The (11-20) surface of LaSc2NO2 [P-3m1] (9.7 Å film) was studied in DFT-HSE06 (remark: doubtful: it includes the strain energy of another functional's geometry), where its specific surface energy equals 1.86 J/m^2. The (110) surface of Heusler ScPd2In [Fm-3m] (9.2 Å film) was studied in rVV10, where its specific surface energy equals 1.31 J/m^2. Within r2SCAN+D3(BJ), the (110) surface of Hf5Zn [P4/mmm] (6.7 Å film) is found to have a specific surface energy of 2.06 J/m^2. Within SG4, a (101)-oriented surface of Nb<sub>2</sub>HfSi<sub>2</sub> [P4/mbm, no. 127] (10.8 Å film) (remark: doubtful: it includes the strain energy of another functional's geometry) is found to have a specific surface energy of 2.93 J/m^2. Within DFT-HSE06, the (10-10) surface of Ti2AlN [P63/mmc] (7.7 Å film) (remark: doubtful: it includes the strain energy of another functional's geometry) is found to have a specific surface energy of 2.81 J/m^2. A (100)-oriented surface of SnTe<sub>5</sub> [P2/m, no. 10] (21.9 Å film) was studied in DFT (LDA) (remark: doubtful: it includes the strain energy of another functional's geometry), where its specific surface energy equals 0.41 J/m^2. A (11-20)-oriented surface of PbMgF<sub>6</sub> [R-3, no. 148] (5.3 Å film) was studied in DFT-PBEsol, where its specific surface energy equals 0.55 J/m^2. Within DFT-r2SCAN, a (001)-oriented surface of NbScGe [I4/mmm, no. 139] (14.8 Å film) is found to have a specific surface energy of 1.01 J/m^2. Within r2SCAN+D3(BJ)-ATM, a (100)-oriented surface of ZnHg<sub>2</sub>STe<sub>2</sub> [I-4m2, no. 119] (4.3 Å film) is found to have a specific surface energy of 0.26 J/m^2. Within r2SCAN+D3(BJ), a (11-20)-oriented surface of Zn<sub>2</sub>MgN<sub>2</sub> [P-3m1, no. 164] (8.3 Å film) is found to have a specific surface energy of 2.16 J/m^2. A (100)-oriented surface of Ir<sub>2</sub>TiScLa [I-4m2, no. 119] (4.3 Å film) was studied in vdW-DF (remark: doubtful: it includes the strain energy of another functional's geometry), where its specific surface energy equals 1.46 J/m^2. The (100) surface of ScGeSe [P4/nmm] (9.2 Å film) was studied in DFT-HSE06 (remark: doubtful: it includes the strain energy of another functional's geometry), where its specific surface energy equals 1.12 J/m^2. A (100)-oriented surface of ordered Rb<sub>0.8</sub>K<sub>0.2</sub>I [I4/mmm, no. 139] (10.2 Å film) was studied in r2SCAN+SOC (remark: doubtful: it includes the strain energy of another functional's geometry), where its specific surface energy equals 0.18 J/m^2. Within DFT-HSE06, the (11-20) surface of PdAg5Sn2 [P3m1] (7.7 Å film) (remark: doubtful: it includes the strain energy of another functional's geometry) is found to have a specific surface energy of 0.61 J/m^2. The (11-20) surface of W2C [P-31m] (10.4 Å film) was studied in MACE-MPA-0 (machine-learned potential), where its specific surface energy equals 3.78 J/m^2. A (001)-oriented surface of AlFe<sub>2</sub> [I4<sub>1</sub>/amd, no. 141] (11.2 Å film) was studied in MEAM (force field), where its specific surface energy equals 1.82 J/m^2. The (11-20) surface of In3Se [R-3m] (3.9 Å film) was studied in DFT-PBEsol, where its specific surface energy equals 0.43 J/m^2. Within MACE-MPA-0 (machine-learned potential), a (001)-oriented surface of Bi<sub>2</sub>SnBa [Cmcm, no. 63] (9.0 Å film) is found to have a specific surface energy of 0.26 J/m^2. Within DFT-HSE06, a (11-20)-oriented surface of ZnCo<sub>3</sub> [P-6m2, no. 187] (6.3 Å film) (remark: doubtful: it includes the strain energy of another functional's geometry) is found to have a specific surface energy of 1.40 J/m^2. A (110)-oriented surface of BiFeO<sub>4</sub> [I4<sub>1</sub>md, no. 109] (7.3 Å film) was studied in DFT-HSE06 (remark: doubtful: it includes the strain energy of another functional's geometry), where its specific surface energy equals 0.64 J/m^2. Within DFT-HSE06, the (001) surface of MgNiO3 [Pnma] (9.7 Å film) (remark: doubtful: it includes the strain energy of another functional's geometry) is found to have a specific surface energy of 1.52 J/m^2. A (110)-oriented surface of Al<sub>4</sub>Ru<sub>5</sub>Mn [P4/mmm, no. 123] (8.4 Å film) was studied in DFT (LDA) (remark: doubtful: it includes the strain energy of another functional's geometry), where its specific surface energy equals 2.84 J/m^2. A (10-10)-oriented surface of MAX-phase GaTi<sub>2</sub>C (7.9 Å film) was studied in DFT (LDA) (remark: doubtful: it includes the strain energy of another functional's geometry), where its specific surface energy equals 2.90 J/m^2. Within r2SCAN+SOC, a (001)-oriented surface of WNiO<sub>4</sub> [P2<sub>1</sub>/c, no. 14] (5.0 Å film) is found to have a specific surface energy of 0.97 J/m^2.